[DFT-HSE06] beta-Si3N4, Si-site Hg, defect charge 0, total spin 1, approximate point group Cs: spin population summed over all Hg atoms = 0.12 electrons, spin population summed over all N atoms = 1.86 electrons, spin population summed over all Si atoms = 0.02 electrons